Simulation summary

reaction Ru(EtCp)(dmpd)* → Ru(CH3C(CH2)CHC(CH2)CH2)(EtCp)* + H* on Ru(10-15), dmpd: 2,4-dimethylpentadienyl by harmonic transition-state theory on RPBE//rev-vdW-DF2 (remark: the barrier may be far too high, as the path may not begin at the reactant's lowest pose) → log10(k1/s⁻¹), forward step, T = 200 °C 1.6, log10(k1/s⁻¹), forward step, T = 300 °C 3.6, log10(k1/s⁻¹), forward step, T = 400 °C 5.0, 300 °C reverse rate constant per site at unit coverages, log10(k/s⁻¹) -2.4, log₁₀ of the surface reaction probability per collision from the gas phase at 300 °C -0.6
cyclo[CCH(O)CHCHCHCH]_ad + O_ad → cyclo[CCH(O)CCHCHCH]_ad + OH_ad on the (111) surface of Mo by harmonic transition-state theory on rev-vdW-DF2 (remark: this method missed its lab check on barriers) → base-10 logarithm of the per-site forward rate constant in s⁻¹ at 200 °C and unit coverages -2.1, base-10 logarithm of the per-site forward rate constant in s⁻¹ at 300 °C and unit coverages 0.7, base-10 logarithm of the per-site forward rate constant in s⁻¹ at 400 °C and unit coverages 2.6, 300 °C reverse rate constant per site at unit coverages, log10(k/s⁻¹) 4.3